Calculations on Cd(OH)Cl (P63mc) with r2SCAN+rVV10 yield a conduction-band effective mass of 0.33 m₀.